At the HSE06 level, a (11-20)-oriented slab of BiZrHfSb (approx. thickness 10 Å, Sn instead of the outermost Bi) shows a theoretical band-gap energy of 0.0 eV.

According to HSE06, a (100)-oriented slab of NiTiSi2 (thickness: approx. 11 Å, indexing: ordered cell, substitution: Hf for outermost Ti) has a theoretical band-gap energy of 0.0 eV.

According to PBEsol+SOC, Mo2CoNi (space group I4/mmm) has a theoretical band-gap energy of 0.0 eV.

According to HSE06, Re2HfS3Se2Te (space group Cm, monoclinic) has a theoretical band-gap energy of 0.8 eV.

According to HSE12s, the Ga2Pt2ScCa(11-20) surface (space group P-3m1, trigonal) (slab thickness = 4.4 Å) has a theoretical band-gap energy of 0.0 eV.

According to PBEsol, MgIr2O6 (space group P42/mnm) has a theoretical band-gap energy of 0.0 eV.

According to WC, In2MgSeSTe2 (space group P1, triclinic) has a theoretical band-gap energy of 1.0 eV.

According to PBEsol+DMFT, the Fe4Mn3(001) surface (space group I4/mmm, tetragonal) (slab thickness = 9.8 Å) has a theoretical band-gap energy of 0.0 eV.

At the HSE06 level, the SnFeNbLi(110) surface (space group F-43m, cubic) (slab thickness = 4.3 Å) shows a theoretical band-gap energy of 0.0 eV.

According to N12-SX, the MoTiC2(10-10) surface (space group R-3m, rhombohedral) (slab thickness = 3.5 Å) has a theoretical band-gap energy of 0.0 eV.

According to vdW-DF-cx, a (100)-oriented slab of Zn2Pd3Pt2 (thickness: approx. 13 Å, indexing: ordered cell, substitution: Ni for outermost Pd) has a theoretical band-gap energy of 0.0 eV.

At the r2SCAN level, Ag3Ba2Se2S2 (space group I4/mmm, tetragonal) shows a theoretical band-gap energy of 0.0 eV.

At the HSE06 level, Al3Zn2 (space group P-3m1, trigonal) shows a theoretical band-gap energy of 0.0 eV.

At the PBEsol level, the LuFrSe2(11-20) surface (space group R-3m, rhombohedral) (slab thickness = 4.1 Å) shows a theoretical band-gap energy of 2.4 eV.

According to HSE06, Tl2Li4ICl5 (space group I-42m, tetragonal) has a theoretical band-gap energy of 4.4 eV.

At the HSE06 level, the PdZr2Si2(100) surface (space group Immm, orthorhombic) (slab thickness = 7.6 Å) shows a theoretical band-gap energy of 0.0 eV.

At the HSE12 level, the CuRbCs4Sb2(11-20) surface (space group R-3m, rhombohedral) (slab thickness = 12.7 Å) shows a theoretical band-gap energy of 0.9 eV.

At the HSE12s level, the ZrCu2Na2S4(001) surface (space group C2/m, monoclinic) (slab thickness = 13.0 Å) shows a theoretical band-gap energy of 1.0 eV.

According to PBEsol, L12 Pd3Ti (space group Pm-3m, cubic) has a theoretical band-gap energy of 0.0 eV.

According to HSE06, the CdPb2S3(001) surface (space group Immm, orthorhombic) (slab thickness = 12.1 Å) has a theoretical band-gap energy of 1.9 eV.

Experimentally, bulk C (diamond, Fd-3m) has a band gap of 5.5 eV (298 K). At the PBEsol level, the (111) surface plane of diamond (C) (6.2 Å slab, dangling bonds saturated with H) shows a theoretical band-gap energy of 2.9 eV.

At the PBEsol level, the Ta3C2(11-20) surface (space group R-3m, rhombohedral) (slab thickness = 10.9 Å) shows a theoretical band-gap energy of 0.0 eV.

According to HSE12, MoMnP2 (space group P63/mmc, hexagonal) has a theoretical band-gap energy of 0.0 eV.

At the PBEsol level, the (11-20) surface of SrTiF6 (space group R-3m) (3.6 Å film) shows a theoretical band-gap energy of 4.8 eV.

At the HISS+SOC level, the (001) surface of CsRb4Br5 (space group I4/mmm) (17.3 Å film) shows a theoretical band-gap energy of 5.6 eV.

According to HSE06, the (11-20) surface of InGa3N2As2 (space group P3m1) (3.6 Å film) has a theoretical band-gap energy of 2.6 eV.

At the HSE06 level, CaPb2SnTe2S2 (space group P2/m) (remark: doubtful: the cell's symmetry or starting geometry may have kept it from a lower structure) shows a theoretical band-gap energy of 0.4 eV.

According to HISS, the ZrKSe2F(010) surface (space group P21/m, monoclinic) (slab thickness = 5.7 Å) has a theoretical band-gap energy of 1.8 eV.

At the N12 level, PtPd3As (space group C2/m) shows a theoretical band-gap energy of 0.0 eV.

According to PBEsol, the SnNi2Sb(11-20) surface (space group P-6m2, hexagonal) (slab thickness = 5.9 Å) has a theoretical band-gap energy of 0.0 eV.

At the HSE06 level, TaRb3S2Se2 (space group Fmm2, orthorhombic) shows a theoretical band-gap energy of 3.3 eV.

At the r2SCAN level, the ZnZr2N(100) surface (space group Cmcm, orthorhombic) (slab thickness = 8.1 Å) shows a theoretical band-gap energy of 0.0 eV.